Calculated properties

According to HSEsol, a slab cut parallel to the (110) plane of Ni₄Pd (thickness ≈ 8 Å, indexed as {210} in the underlying cubic cell) has a net magnetic moment μ of 0.78 μ_B/atom.
According to BLYP, the (10-10) surface of CrIr2 (P-62m) (18.5 Å film) has a net magnetic moment μ of 0.16 μ_B/atom.
According to r²SCAN, Au₅Co(110) (P4/mmm) (8.1-Å-thick slab) has a net magnetic moment μ of 0.36 μ_B/atom.
According to PBEsol, FePt8 (I4/mmm) has a net magnetic moment μ of 0.55 μ_B/atom.
According to HSE06, MoNiO₄(110) (Cmcm) (9.4-Å-thick slab) has a net magnetic moment μ of 0.33 μ_B/atom.
At the PBEsol level, La₂O₆ScTi(010) (P2₁/c) (8.5-Å-thick slab) shows a net magnetic moment μ of 0.10 μ_B/atom.
According to r²SCAN+rVV10, Li₃Ni₂O₆Sb (C2/m) has a net magnetic moment μ of 0.33 μ_B/atom.
At the PBEsol level, EuGa₄(100) (I4/mmm) (4.3-Å-thick slab) shows a net magnetic moment μ of 1.40 μ_B/atom.
At the HSEsol level, Hf2TiVO8 (Imm2) shows a net magnetic moment μ of 0.08 μ_B/atom.
At the LDA level, Co₂Ge₂Ni(11-20) (P-6m2) (7.7-Å-thick slab) (remark: not the ground state) shows a net magnetic moment μ of 0.33 μ_B/atom.
At the rev-vdW-DF2 level, FeNi₆Pd₂(100) (C2/m) (10.2-Å-thick slab) shows a net magnetic moment μ of 0.84 μ_B/atom.
At the r²SCAN+rVV10 level, a free-standing 2D crystal of MnNb₂S₆ (C2/m) (thickness of 2 layers) (remark: not the ground state) shows a net magnetic moment μ of 0.32 μ_B/atom.